Calculated properties

At the HSE06-D3(BJ)//r2SCAN+rVV10 level, the reaction Ga* + 3 F* + 3 Zn(C2H5)2(g) → Ga vacancy + Ga(C2H5)3(g) + 3 ZnF(C2H5)(g) at a top Ga atom (originally bonded to 6 F) on GaF3(01-12) at its sixfold site (2.01 nm² cell) (remark: r2SCAN+rVV10 missed its lab check on which materials etch) shows a net reaction energy per atom removed of 3.35 eV. At the r2SCAN+rVV10 level, an O vacancy near the interface of monoclinic HfO2(001) on amorphous SiO2 (2.2 Å into the amorphous SiO2 from interface 1, total charge 0, reaction: among the atoms of Si-Si + HCl, a step that breaks Si-Si and Cl-H and forms Hf-Cl, Hf-O, Si-Cl, Si-O and Si-H) (remark: one path at one site in one model; not checked against measurements) shows an energy of reaction (final minus initial state) of -2.22 eV. According to HSE06, a Li–Fe defect pair (Li_i–Fe_Ga) in beta-Ga2O3 (space group C2/m, no. 12) (charge +1, spin 5/2, on the Ga site with 6 O at a mean 2.00 Å, about C1 symmetry, nucleus: O with 2 Ga at 1.84 Å and 1 Fe at 1.95 Å, 1.95 Å from the atom with the most spin) has a ¹⁷O isotropic hyperfine coupling constant of -15.8 MHz, an electron–nuclear dipolar coupling constant T for ¹⁷O (A∥ = A_iso + 2T) of -1.89 MHz, a ¹⁷O quadrupole coupling constant of 5.91 MHz, a ηQ of 0.14, a site spin magnetisation (Voronoi-cell integration) of 0.114 electrons and an integrated s spin density inside the atomic PAW sphere of 0.009 electrons. At the r2SCAN on r2SCAN+rVV10 geometries level, a C atom (in C6H16HfN2; bonded to 3 H and N; one of 2 alike) of the adsorbed product of the step O-H* + O-Hf(NEtMe)3* → (O)2Hf(NEtMe)2* + HNEtMe (earlier: Hf(NEtMe)4 binds at O-H and loses NEtMe as HNEtMe) on surface-hydroxylated m-ZrO2(-111) (4.5 OH_br/nm²) (adsorbed at a surface density of 0.75 × 10¹⁴ per cm²) (remark: the product may have lower forms) shows a ground-state Bader charge of C of 0.33 e, a q_Bader(C) with the core hole (hole charge included) of -0.74 e, an adsorbate's uptake of Bader electrons in response to core ionisation (overstates the charge transfer) of 0.15 and a highest minus lowest initial-state C 1s core-level shift (CLS) among like atoms of 0.25 eV.